Calculated properties

Task: estimate the HSE06 result for a neutral Bi antisite on the Pd site (Bi_Pd) (site 1 of 4) in Bi2Pd9Hf (P4/mmm, tetragonal) (24-atom cell).
Answer: D(E) averaged from about 0.4 eV below to about 0.4 eV above EF 0.530 states/eV per atom

Q: What does TM give for In2AuNi2 (P4/mbm, tetragonal)?
A: The D(E) averaged from about 0.4 eV below to about 0.4 eV above EF is 0.516 states/eV per atom.

Task: estimate the HLE17 result for CsCu4S3 (P4/mmm).
Answer: D(E) averaged from about 0.4 eV below to about 0.4 eV above EF 0.527 states/eV per atom

Task: estimate the PBEsol result for a neutral Sr-on-Ba antisite in BaSrZn2 (P4/mmm) (32-atom cell).
Answer: D(E) averaged from about 0.4 eV below to about 0.4 eV above EF 0.728 states/eV per atom

Q: What does r2SCAN give for NbTa5Si4 (P4/m, tetragonal)?
A: The D(E) averaged from about 0.4 eV below to about 0.4 eV above EF is 0.500 states/eV per atom, the shear modulus (VRH average) is 124.2 GPa, the VRH-averaged elastic modulus E is 313.7 GPa, the alloy formation enthalpy from the P4/mbm parent compounds Nb3Si2 and Ta3Si2 is 7.807 meV atom⁻¹, the polycrystalline Poisson's ratio ν (Hill average) is 0.263 and the longitudinal sound speed in the polycrystalline material is 5.734 km s⁻¹.

Task: estimate the r2SCAN result for Sc at the Nb position (Sc_Nb) (14-fold site) in Mo3W2Nb4 (P-3m1, trigonal) (1 in 16) (remark: doubtful: the average over energy may be far from the value at the Fermi level itself, and can even change the other way).
Answer: D(E) averaged from about 0.4 eV below to about 0.4 eV above EF 0.663 states/eV per atom

Q: What does LDA give for W2Ta2S3Se5 (P3m1, trigonal)?
A: The D(E) averaged from about 0.4 eV below to about 0.4 eV above EF is 0.354 states/eV per atom.

Q: What does r²SCAN+D3(BJ) give for S at the Te position (S_Te) in Y8GeTe3Se3 (R-3m, rhombohedral) (1 in 6)?
A: The D(E) averaged from about 0.4 eV below to about 0.4 eV above EF is 0.432 states/eV per atom.

Task: estimate the LDA result for a neutral vacancy on the Ca sublattice (V_Ca) (site 2 of 2) in LaCa4Se5 (I4/mmm, tetragonal) (30-atom cell).
Answer: D(E) averaged from about 0.4 eV below to about 0.4 eV above EF 0.085 states/eV per atom

Task: estimate the PBEsol result for Zr at the Ga position (Zr_Ga) in GaCr2C MAX phase (P63/mmc, hexagonal) (1 in 8).
Answer: D(E) averaged from about 0.4 eV below to about 0.4 eV above EF 0.841 states/eV per atom

Task: estimate the r2SCAN result for CuAu-type IrNb.
Answer: D(E) averaged from about 0.4 eV below to about 0.4 eV above EF 0.788 states/eV per atom

Task: estimate the AM05 result for Al2PdMn (P4/mmm, tetragonal).
Answer: D(E) averaged from about 0.4 eV below to about 0.4 eV above EF 0.533 states/eV per atom, spin polarisation near the Fermi level -21.13 % and maximum local spin moment 2.291 μB

Q: What does N12 give for Bi at the Sb position (Bi_Sb) (site 3 of 3) in ZnY2Sb4 (P-4m2, tetragonal) (1 in 16)?
A: The D(E) averaged from about 0.4 eV below to about 0.4 eV above EF is 0.315 states/eV per atom.

Task: estimate the MGGAC result for Ir at the Pt position (Ir_Pt) in PdPt2LaSi2 (C2/m, monoclinic) (1 in 8).
Answer: D(E) averaged from about 0.4 eV below to about 0.4 eV above EF 0.378 states/eV per atom

Q: What does r2SCAN give for CoIrRu (I4mm, tetragonal)?
A: The D(E) averaged from about 0.4 eV below to about 0.4 eV above EF is 1.043 states/eV per atom and the spin polarisation near the Fermi level is -13.34 %.

Q: What does PBEsol give for Cu at the Fe position (Cu_Fe) (site 2 of 2) in Ni15Fe4Mn (P4/mmm, tetragonal) (12.5% Cu)?
A: The D(E) averaged from about 0.4 eV below to about 0.4 eV above EF is 0.860 states/eV per atom, the spin polarisation near the Fermi level is -39.49 %, the total magnetic moment per cell is 44.63 μB and the maximum local spin moment is 3.184 μB.

Q: What does mTASK give for a neutral S vacancy (site 5 of 10) in Hf3ZrTaS10 (P3m1) (45-atom cell)?
A: The D(E) averaged from about 0.4 eV below to about 0.4 eV above EF is 0.280 states/eV per atom.

Task: estimate the TM result for a neutral N interstitial defect (N_i) in TaTi7C4 (R3m, rhombohedral) (24-atom cell).
Answer: D(E) averaged from about 0.4 eV below to about 0.4 eV above EF 0.492 states/eV per atom

Task: estimate the r²SCAN+rVV10 result for Cr at the Mo position (Cr_Mo) in MoNb4Si3 (C2/c, monoclinic) (1 in 4).
Answer: D(E) averaged from about 0.4 eV below to about 0.4 eV above EF 0.565 states/eV per atom

Q: What does PBEsol give for a neutral vacancy on the Ti sublattice (V_Ti) in Nb2TiZrN4 (P3m1, trigonal) (32-atom cell)?
A: The D(E) averaged from about 0.4 eV below to about 0.4 eV above EF is 0.337 states/eV per atom.

Task: estimate the r2SCAN result for Si at the Al position (Si_Al) in AlPtRhHf (I-4m2, tetragonal) (1 in 8).
Answer: D(E) averaged from about 0.4 eV below to about 0.4 eV above EF 0.434 states/eV per atom

Q: What does LDA give for ZrScS (P4/nmm, tetragonal)?
A: The D(E) averaged from about 0.4 eV below to about 0.4 eV above EF is 0.850 states/eV per atom.

Q: What does HSE06 give for Ti at the Nb position (Ti_Nb) in CrSi2-type NbGe2 (1 in 9)?
A: The D(E) averaged from about 0.4 eV below to about 0.4 eV above EF is 0.280 states/eV per atom.

Task: estimate the AM05 result for P at the Se position (P_Se) (3-fold site) in a sheet of Ta2PtS2Se4 (8.33% P).
Answer: D(E) averaged from about 0.4 eV below to about 0.4 eV above EF 0.204 states/eV per atom

Q: What does LDA give for Sb substituting for Sn (next to 6 Te) in ZrSnS2Te2 (P3m1) (1 in 8)?
A: The D(E) averaged from about 0.4 eV below to about 0.4 eV above EF is 0.354 states/eV per atom.

Task: estimate the PBEsol result for Pd at the Ni position (Pd_Ni) in CuNi4Ta (F-43m, cubic) (1 in 16).
Answer: D(E) averaged from about 0.4 eV below to about 0.4 eV above EF 0.708 states/eV per atom

Q: What does AM05 give for a neutral Nb antisite on the Rh site (Nb_Rh) in RhNbP (Pnma, orthorhombic) (24-atom cell)?
A: The D(E) averaged from about 0.4 eV below to about 0.4 eV above EF is 0.557 states/eV per atom.

Task: estimate the optB88-vdW result for SrPd4In6 (I-42m).
Answer: D(E) averaged from about 0.4 eV below to about 0.4 eV above EF 0.450 states/eV per atom

Q: What does GFN1-xTB (tight binding) give for As at the S position (As_S) (next to 3 Mo) in Mo3TiS2Se6 (Cm, monoclinic) (1 in 4)?
A: The D(E) averaged from about 0.4 eV below to about 0.4 eV above EF is 0.602 states/eV per atom.

Q: What does r²SCAN+SOC give for Ge substituting for Si in U3Si (I4/mcm) (25% Ge)?
A: The D(E) averaged from about 0.4 eV below to about 0.4 eV above EF is 2.012 states/eV per atom.

Q: What does MS-B86bl give for a neutral Ti antisite on the Ta site (Ti_Ta) in TaTi5Sb2 (P-4m2, tetragonal) (32-atom cell)?
A: The D(E) averaged from about 0.4 eV below to about 0.4 eV above EF is 1.348 states/eV per atom.

Q: What does v2-sregTM give for a neutral vacancy on the Au sublattice (V_Au) (next to 6 Sb) in Au4GeSb3 (Pm-3m, cubic) (32-atom cell)?
A: The D(E) averaged from about 0.4 eV below to about 0.4 eV above EF is 0.452 states/eV per atom.